Task: estimate the LDA (VWN) result for BaSrBiSb5 (P4/mmm) (remark: doubtful: it includes the strain energy of another functional's geometry).
Answer: energy relative to the composition-weighted average of BaSrBi6 and BaSrSb6 in their P4/mmm forms 0.449 meV/atom